| formula | symmetry | method | calculated change of the functional's gap to the half-Heusler form [eV] | change of volume to the half-Heusler form [%] |
|---|---|---|---|---|
| PdPtGe | P4/nmm | the relaxation of a second structure type (r2SCAN) | 0.00 | 3.6 |